DFT results

Co_i in amorphous ZnSnO$_{3}$, charge +3, mean over cells' lowest sites / r2SCAN (remark: this method missed its lab check; a learned potential made the glass) / distance from Co to its nearest atom 1.84 Å
C [Fd$\bar{3}$m, #227], Co on C's site at the 90° Shockley partial, Burgers vector 1/6⟨112⟩, line along ⟨110⟩, glide plane (111), core structure: glide set, with the double-period reconstruction, one defect per 10.1 Å of line / r2SCAN / distance from Co to its nearest atom (at the core, charge 0) 1.77 Å / Löwdin charge of Co (at the core, charge 0) 0.89 e / Hirshfeld moment of Co (at the core, charge 0) 0.58 μB / distance of its best site from the core's centre (charge 0) 2.3 Å / excess Voronoi volume of its best site in the clean core (charge 0) 11.8 %
Co_i in amorphous SrTiO$_{3}$, charge 0, mean over cells' lowest sites / r2SCAN (remark: this method missed its lab check; a learned potential made the glass) / distance from Co to its nearest atom 1.90 Å
additional Co atom in organosilicate glass (SiCOH) containing one CH3 group for every three Si, charge -1, mean over cells' lowest sites / r2SCAN (remark: this method missed its lab check; the glass is a bond-switching model) / distance from Co to its nearest atom 1.85 Å